Compound; Method; Remark; k_hop per path along the easiest direction (T = 25 °C) [s⁻¹]; k_hop per path along the easiest direction (T = 100 °C) [s⁻¹]; k_hop per path along the easiest direction (T = 250 °C) [s⁻¹]; k_hop per path along the easiest direction (T = 400 °C) [s⁻¹]
isolated Mo adatom on Cu(100) whose top layer contains Mg at a fraction of 1/4; transition-state theory on r²SCAN+rVV10; "not checked against measurements; the adatom is metastable, as it's lower once it enters or rearranges the surface; the added element's arrangement is assumed"; 4400; 260000; 2.7e+07; 3.6e+08